First-principles data

Compound; System; Theory; Remark; Result
attack of HF2⁻, accompanied by NH4⁺, that cleaves the Si–O bond of Si(OSiH3)2F-OSiH3 (a molecular model of SiO2) in water; 1 M pre-complexed etchant, +3 explicit H2O, associative route; ωB97M-V/SMD//B3LYP-D4; this method missed its lab check; "reactant complex (RC) electronic energy relative to infinitely separated reactants -25.7 kJ/mol; electronic energy of the first transition state (Si-F bond formation) relative to the separated reactants -26.9 kJ/mol; electronic energy of the intermediate adduct with respect to the isolated reactants -59.7 kJ/mol; relative electronic energy of transition state 2 (Si-O scission and H transfer, separated reactants as zero) -21.6 kJ/mol; Eel(product complex) − Eel(separated reactants) -73.7 kJ/mol"
aqueous cleavage of the Si-Si bond of Si(OSiH3)(SiH3)2-SiH3 (a cluster model of silicon under its native oxide) by water; extra explicit H2O: 3, medium: pure water, mechanism: associative; ωB97M-V/SMD//B3LYP-D4; this method missed its lab check; "reactant complex (RC) electronic energy relative to infinitely separated reactants -24.2 kJ/mol; electronic energy of the first transition state (Si–O bond formation with 2 hydrogen transfers) with respect to the isolated reactants 45.0 kJ/mol; electronic energy of the first intermediate (adduct) relative to the separated reactants 45.4 kJ/mol; ΔEel(TS2, Si–Si cleavage) vs. separated reactants 57.8 kJ/mol; INT2 electronic energy relative to infinitely separated reactants (bond broken, new substituent on the central atom) 54.5 kJ/mol; ΔE(TS3) vs. separated reactants (3 H transfers) 62.8 kJ/mol"
the aqueous cleavage of the Si-O bond of Si(SiH3)3-OH (a cluster model of silicon) by HF with H3O⁺; 3 further explicit waters, etchant at 1 mol/L, its parts already together, direct path with no adduct; ωB97M-V/SMD//B3LYP-D4; this method missed its lab check; "reactant complex (RC) electronic energy relative to infinitely separated reactants -36.2 kJ/mol; electronic energy of the transition state relative to the separated reactants (Si-F forms, Si-O breaks and 3 H transfers) -12.9 kJ/mol; Eel(product complex) − Eel(separated reactants) -65.6 kJ/mol"
breaking of the Si-O bond of SiF2-O by HF under aqueous conditions in strained SiO2 modeled as the cyclic cluster SiF2O(SiH2O); microsolvated by 3 extra waters, 1 mol/L etchant, associative route; ωB97M-V/SMD//B3LYP-D4; this method missed its lab check; "reactant complex (RC) electronic energy relative to infinitely separated reactants -15.9 kJ/mol; electronic energy of the first intermediate (adduct) relative to the separated reactants -80.3 kJ/mol; electronic energy of the second transition state relative to the separated reactants (Si-F forms and 2 H transfers) -47.9 kJ/mol; electronic energy change on forming the second intermediate (an adduct) from the isolated reactants -112.1 kJ/mol; electronic energy of INT3 (adduct) relative to the separated reactants -121.6 kJ/mol; electronic energy of TS3 (Si-O bond cleavage) relative to the separated reactants -112.0 kJ/mol"